Crystal & System & Theory & Remark & Reaction barrier referenced to the separately adsorbed reactants [eV] \\
\hline
the reaction Ni(tmeda)Cl* + AlH(CH3)2Cl* → Ni(tmeda)(CH3)Cl* + AlH(CH3)Cl* on Al-terminated NiAl(100) & tmeda: tetramethylethylenediamine & optB88-vdW//rev-vdW-DF2 & the same calculation in rev-vdW-DF2 missed its lab check; a bond is so stretched that an adsorbate may be little more than its pieces; only an estimate, as no saddle converged & 0.88 \\